{"compound": "amorphous In-Ga oxide (In:Ga = 2:1)", "system": "Ga atom (bonded to 4 O; to 5 O without the defect; 2.71 Å from the defect) at an O vacancy (charge 0; the missing O was bonded to 1 In and 2 Ga; nearest metals In at 1.8 Å, Ga at 1.8 Å, Ga at 2.7 Å, Ga at 3.0 Å and In at 3.6 Å)", "method": "LAK on r2SCAN geometries", "remark": "such values missed their lab check; a learned potential made the glass; the structure isn't a minimum in HSE06; it may ionize in a larger cell", "C_Q(⁷¹Ga) [MHz]": -31.1}
{"compound": "gaseous TiF4(NH3)", "system": "name: amminetetrafluorotitanium", "method": "binary-encounter-Bethe (BEB) theory on G0W0 levels//ωB97X-D3(BJ)", "remark": "not checked against measurements", "k_ion (Maxwellian electrons, kBT = 2 eV) [m³/s]": 4.1e-17, "k_ion (Maxwellian electrons, kBT = 3 eV) [m³/s]": 6.4e-16, "k_ion (Maxwellian electrons, kBT = 5 eV) [m³/s]": 6.8e-15, "k_ion (Maxwellian electrons, kBT = 10 eV) [m³/s]": 5e-14}
{"compound": "the reaction SiH3CH3* → CH3* + SiH3* on Si-terminated NiSi2(111) precovered with 5.2 CH2CHCH2 per nm²", "system": "1.15 nm² cell", "method": "optB88-vdW//rev-vdW-DF2", "remark": "the same calculation in rev-vdW-DF2 missed its lab check on clean surfaces' barriers; the surface itself rearranges; the layer has a lower arrangement that the search missed; the barrier may be too high, as the path starts above the reactants' lowest state; the layer rearranges into a higher form than its reference, and a lower one may exist; the search may have missed a lower arrangement of the layer", "ETS − EIS, with the adsorbed reactant as initial state [eV]": 3.53, "transition-state energy relative to the separately adsorbed products [eV]": 3.33}
{"compound": "Si0.5Ge0.5(100)-(2×1), with one H on each dimer atom", "system": "etch step Cl2(g) → Cl (on a further Ge) + Cl (on a further Si), with the surface's Ge-Si parted (the first reaction of Cl2 near the Si-Ge dimer bond of (*GeH)(*Si)2SiH), at a site with one Si that starts bonded to H at 1.49, Si at 2.35, Si at 2.36 and Ge at 2.46 Å, 1.22 nm² cell", "method": "rev-vdW-DF2//r2SCAN+rVV10", "remark": "r2SCAN+rVV10 missed its lab check on barriers; a lower path may exist; another bond may react more easily; one random arrangement of the alloy", "barrier height ΔE‡ above the adsorbed pre-reaction complex [eV]": 0.15, "ΔETS vs. isolated reactants [eV]": -0.12, "reverse barrier height [eV]": 2.84, "effective activation energy Ea,eff (greatest rise from any state to any later state) [eV]": 0.15}
{"compound": "In-Ga-Zn oxide (amorphous, 10:1:1 metal atomic ratio)", "system": "O atom (bonded to 2 Ga and 1 Zn; 2.69 Å from the defect) at interstitial H (charge +1; as a hydroxyl; nearest metals Zn at 2.5 Å, In at 2.7 Å, In at 2.8 Å, In at 2.8 Å and In at 3.4 Å)", "method": "HSE06 on r2SCAN geometries", "remark": "such values missed their lab check; a learned potential made the glass", "¹⁷O C_Q [MHz]": 3.69}
{"compound": "cubic RhAl intermetallic", "space_group": "Pm-3m", "system": "Cd impurity, rich limits set by the pure elements or spontaneous vacancies, ignoring other compounds", "method": "r²SCAN", "remark": "this method missed its lab check; may not be converged with the cell's size; this route is in doubt", "Rh-rich equilibrium activation enthalpy of diffusion via V_Rh, with its most stable site as the zero of energy [eV]": 8.89, "equilibrium activation energy Q for diffusion via Rh vacancies in the Al-rich limit, measured from its lowest-energy site [eV]": 3.54}
{"compound": "In-Ga-Zn oxide (amorphous, 3:2:1 metal atomic ratio)", "system": "Zn atom (bonded to 4 O at 1.95 to 1.97 Å), defect-free, quenched sample 3", "method": "r²SCAN", "remark": "such values missed their lab check; a learned potential made the glass; the sign means little, as η is near 1", "zinc-67 quadrupolar coupling C_Q [MHz]": 9.7, "electric field gradient asymmetry parameter": 1}
{"compound": "In-Ga-Zn oxide (amorphous, 1:2:1 metal atomic ratio)", "system": "Ga atom (bonded to 5 O; 2.35 Å from the defect) at interstitial H (charge +1; as a hydroxyl; nearest metals Ga at 2.3 Å, Ga at 2.4 Å, In at 2.8 Å, Ga at 2.9 Å and In at 3.0 Å)", "method": "LAK on r2SCAN geometries", "remark": "such values missed their lab check; a learned potential made the glass; includes a lasting rearrangement of the glass", "C_Q(⁷¹Ga) [MHz]": 24.1}
{"compound": "a-InGaZnO4 obtained at a quenching rate of 3 K ps⁻¹", "system": "O atom (neighbours Ga at 1.85 Å (which has 4 O), Zn at 1.90 Å (3 O), In at 2.15 Å (5 O); 2.75 Å from the defect) at an O vacancy holding one H (charge +1; as H on metal; the missing O was bonded to 1 In, 1 Ga and 1 Zn; nearest metals Ga at 1.9 Å, Zn at 1.9 Å, In at 2.2 Å, Ga at 3.5 Å and Ga at 3.5 Å)", "method": "r²SCAN", "remark": "such values missed their lab check; a learned potential made the glass", "¹⁷O C_Q [MHz]": 5.28, "electric field gradient asymmetry parameter": 0.33}
{"compound": "(100) face of β-ZrF4", "system": "ligand transfer F* + HCOOH → HCOO* + HF, which hands HCOO to a top Zr atom (originally bonded to 6 F), 1.54 nm² cell", "method": "HSE06-D3(BJ)//r2SCAN+rVV10", "remark": "r2SCAN+rVV10 missed its lab check on barriers; the product has a lower form; the saddle may be that of another motion", "overall activation energy with desorption included, taken as the largest climb from any state to a later one [eV]": 1.93}
{"compound": "surface reaction HfHF_ads → HfH_ads + F_ads on HfN(100), Hf/N termination", "method": "harmonic transition-state theory on RPBE//rev-vdW-DF2", "decadic logarithm of the forward rate coefficient in s⁻¹ at 200 °C": -3.3, "decadic logarithm of the forward rate coefficient in s⁻¹ at 300 °C": -0.5, "decadic logarithm of the forward rate coefficient in s⁻¹ at 400 °C": 1.5, "log10 of the reverse rate constant in s⁻¹ at 300 °C, per site at unit coverages": 5.1}
{"compound": "an extra Co atom in amorphous Y2O3", "system": "charge +2, Fermi level at mid-gap, mean over cells' lowest sites", "method": "PBEsol on r2SCAN geometries", "remark": "not checked against measurements; a learned potential made the glass; the glass settled further in some cells", "E_sol vs. bulk Co [eV]": 1.54, "solution energy relative to a free Co atom [eV]": -4.28}
{"compound": "an extra Ir atom in amorphous sp²-bonded BN", "system": "charge 0, mean over cells", "method": "PBEsol on r2SCAN geometries", "remark": "not checked against measurements; the glass is a bond-switching model; the guest binds to a flaw of the glass in some cells; the glass settles at the lowest site, which raises the barrier; a lower path may be missing", "activation barrier for moving 10 Å from the ground-state site [eV]": 2.79}
{"compound": "neutral aqueous hydrolysis of GaCl2(H2O)–SbH2 (a cluster mimicking GaSb) at the Ga–Sb bond", "system": "3 further explicit waters, in pure water, hydrolysis", "method": "r2SCAN-D4/SMD//B3LYP-D4", "remark": "this method missed its lab check; no saddle was found, so a constrained structure stands in for it; includes the metal's uptake of water; the metal may hold too few waters", "ΔG‡(TS2) with respect to the separated reactants for Ga–Sb bond scission at 25 °C [kJ/mol]": 58.5}
{"compound": "TaN", "space_group": "P-6m2", "system": "cleavage on the (01-12) plane, WC-type structure, cut between atomic planes 0.42 Å apart, with N outermost on one side and Ta on the other", "method": "r²SCAN", "remark": "r2SCAN probably overstates the clean faces' magnetism", "maximum atomic moment m_max at a rigid cleavage opening of 1.4 Å [μ_B]": 0.36, "maximum atomic moment m_max at a rigid cleavage opening of 1.9 Å [μ_B]": 0.51, "maximum atomic moment m_max at a rigid cleavage opening of 2.6 Å [μ_B]": 0.45, "maximum atomic moment m_max at a rigid cleavage opening of 3.6 Å [μ_B]": 0.47, "maximum atomic moment m_max in the large-separation limit of rigid cleavage [μ_B]": 0.50}
{"compound": "unfunctionalized AlN(10-10)", "system": "ordered monolayer of the carboxylic acid C3H6O2 (R-COOH → RCOO* + H*, R = ethyl, H* on a surface anion)", "method": "r2SCAN+rVV10 on rev-vdW-DF2 geometries", "remark": "this kind of calculation missed its lab check", "molecular areal density of lowest energy per molecule (candidates 2.59, 3.24 and 4.32) [molecules/nm²]": 2.59}